{"formula": "ZnGe0.125Ti0.875O3", "sg": "R-3, rhombohedral", "case": "configurationally random alloy", "xc": "HSE06", "gaps to the conduction edge at other points (near k = (0.3, −0.13, 0.26)) [eV]": 4.99, "gaps to the conduction edge at other points (near k = (0.13, 0.11, 0.35)) [eV]": 5.00, "gaps to the conduction edge at other points (Γ) [eV]": 5.08}
{"formula": "Cu2Zn0.083Mg0.917SiSe4", "sg": "Pmn2_1, orthorhombic", "case": "configurationally random alloy", "xc": "HSE06", "gaps to the conduction edge at other points (near k = (0, 0, 0.4)) [eV]": 2.45}
{"formula": "Ti0.733Zr0.267S3", "sg": "P21/m", "case": "random alloy", "xc": "HSE06", "gaps to the conduction edge at other points (near k = (0.22, 0, −0.02)) [eV]": 1.58, "gaps to the conduction edge at other points (zone-boundary point k = (0.5, 0, −0.5)) [eV]": 1.63, "gaps to the conduction edge at other points (zone-boundary point k = (0.5, 0, 0)) [eV]": 1.71}
{"formula": "Ca0.65Ba0.35MoO4", "sg": "I4_1/a, tetragonal", "case": "configurationally random alloy", "xc": "HSE06", "gaps to the conduction edge at other points (near k = (0.38, 0.36, 1)) [eV]": 5.34}
{"formula": "W0.057Mo0.943Se2", "sg": "R3m, rhombohedral", "case": "configurationally random alloy", "xc": "HSE06", "gaps to the conduction edge at other points (near k = (0.33, 0.33, 0.25)) [eV]": 1.51}
{"formula": "Al0.25Ga1.75Se3", "sg": "Cc, monoclinic", "case": "configurationally random alloy", "xc": "HSE06", "gaps to the conduction edge at other points (near k = (0.36, 1, −0.37)) [eV]": 2.48, "gaps to the conduction edge at other points (zone-boundary point k = (0.5, 0.5, −0.5)) [eV]": 2.60}
{"formula": "Cu2CdSnTe2.5S1.5", "sg": "I-42m, tetragonal", "case": "configurationally random alloy", "xc": "HSE06", "gaps to the conduction edge at other points (zone-boundary point k = (0.5, 0.5, 0)) [eV]": 0.99}
{"formula": "Ba0.5Ca0.5WO4", "sg": "C2/c", "case": "random alloy", "xc": "HSE06", "gaps to the conduction edge at other points (zone-boundary point k = (0, 0, 1)) [eV]": 6.11, "gaps to the conduction edge at other points (near k = (0.4, 0.37, 1)) [eV]": 6.19, "gaps to the conduction edge at other points (near k = (0.3, 0.06, 1)) [eV]": 6.27}